DFT results

Sr$_3$PN (Cm, monoclinic) | GGA-PBEsol (remark: doubtful: the cell and its end members may not have kept one structure) | mixing energy relative to Sr$_3$N$_2$ and Sr$_3$P$_2$ in the C2/m structure: 89.35 meV per atom